crystal & case & functional & remark & core-level O 1s binding energy (from the vacuum level of the adsorbate-free surface, calibrated to one measured line) [eV] & core-level O 1s binding-energy shift (relative to the substrate's own line) [eV] & initial-state part of the O 1s shift (relative to the substrate's own line) [eV] & final-state (screening) part of the O 1s shift (relative to the substrate's own line) [eV] \\
\hline
hydroxylated monoclinic HfO2(-111), with 2.3 terminal OH and 2.3 bridging OH per nm² & O atom (bonded to C, and to Hf of the surface) of intact adsorbed COS, coverage 0.76 per nm² & r2SCAN ΔSCF on r2SCAN+rVV10 geometries & its lab check passed, but had no case like this; at best metastable, as a reacted form is lower & 537.00 & 1.80 & 1.00 & 0.80 \\